First-principles data

At the r²SCAN level, La2AgAl7 [P4mm] shows a colour CIELAB (L*) of 82, a colour CIELAB (a*) of 1, a colour CIELAB (b*) of 1 and a colour CIELAB (C*) of 2.